When Y2O3 (Ia-3) is measured, the band gap is 5.6 eV (approximate). We ran DFT-HSE06 on cubic Y₂O₃ [#206] and found that its theoretical lowest direct bandgap is 5.68 eV and its theoretical band gap including spin-orbit coupling is 5.65 eV.
When Ba(OH)₂·H₂O [#26] is calculated with r²SCAN+rVV10, the hole effective mass along the a axis is 2.0 m0, the effective hole mass along the crystallographic c axis is 2.6 m0 and the effective mass of holes in the b direction is 20 m0.
We ran DFT-r2SCAN on antiperovskite Y3TlC [Pm-3m] and found that its occupation n_4d per Y atom is 1.9, its occupation n_6s per Tl atom is 1.3, its DOS-weighted average of E − EF over occupied Tl 6s states is -6.53 eV, its occupation n_6p per Tl atom is 2.7, its DOS-weighted average of E − EF over occupied Tl 6p states is -1.22 eV and its occupation n_2p per C atom is 3.4.
We ran DFT-r2SCAN on YScPd₄Al₂ [#187] and found that its average atomic basin volume of yttrium from Bader analysis is 15.1 Å3, its average atomic basin volume of scandium from Bader analysis is 11.1 Å3, its average atomic basin volume of palladium from Bader analysis is 24.3 Å3 and its average atomic basin volume of aluminum from Bader analysis is 9.6 Å3.
We ran DFT-r2SCAN on Ti₄WAl₃ [#123] and found that its ρλ product along the least favorable axis is 20.8 ×10⁻¹⁶ Ω m² and its current spin polarisation P is 16 %.
We ran r²SCAN+U on Lu₂FeTiO₆ [#2] and found that its volume is 11.8 A^3/atom.
When Ca₂Pt [#225] is calculated with DFT-r2SCAN, the modulus of rigidity is 19.6 GPa, the Young's modulus E is 51.7 GPa, the lateral contraction ratio ν is 0.32, the density ρ is 5.48 g/cm^3, the hydrostatic bulk modulus is 47.2 GPa and the universal anisotropic index is 2.2.
We ran r²SCAN+U+rVV10 on RbK2TiBr6 [P1] and found that its net magnetization is 0.10 μB/atom.